Ru4CSi3 (#146)
functional: PET-OMAD-S (machine-learned potential)
shear modulus (VRH average): 90.16 GPa
aggregate Young's modulus Y (VRH): 237.9 GPa
stiffness matrix element C11: 355.8 GPa
stiffness matrix element C12: 160.6 GPa
stiffness matrix element C13: 132.0 GPa
stiffness matrix element C33: 411.4 GPa

In2AlSb3 (#156)
functional: GGA-PBEsol
bulk modulus K: 46 GPa

NiAs-type CrSb, spin polarisation off
functional: GGA-PBE
remark: doubtful
Fermi-surface average of v_F: 1.903 10⁵ m/s

Ir2ZnB2 (I4/mmm), -3.6% biaxial strain in the (001) plane
functional: GGA-PBE
remark: without LO-TO splitting
highest optical phonon frequency at Γ: 744 cm^-1

PbO, 2D sheet, uniaxial strain of +1% parallel to the shortest primitive vector
functional: PET-OMat-S (machine-learned potential)
strain energy: 0.181 meV per atom
uniaxial stress as force per unit width (positive for tension): 0.125 N/m

TiTaNbC3 (#156)
functional: GGA-PBEsol
volume: 10.6 Å3/atom

HfCrN2 (P-6m2)
functional: SevenNet-0 (machine-learned potential)
volume: 10.4 Å3/atom

B-Ta2O5 (#15)
functional: GGA-PBEsol
remark: doubtful: it includes the strain energy of another functional's geometry
formation energy: -2.85 eV per atom
experimental value: Ta2O5 (phase not stated): formation enthalpy -3.0308 eV/atom (298 K)